{"formula": "hexagonal ordered Cs0.5Rb1.5MgVF6", "sg": "P63/mmc, no. 194", "case": "face: (1 0 1)", "xc": "DFT (r2SCAN)", "surface energy of the most stable (101) termination [J/m²]": 0.29}